Calculated properties

- Ni₂PdMn in P4/mmm, #123: PET-OMat-S (machine-learned potential) minimum optical phonon frequency ω_min at the Γ point (imaginary modes negative) 157.7 cm⁻¹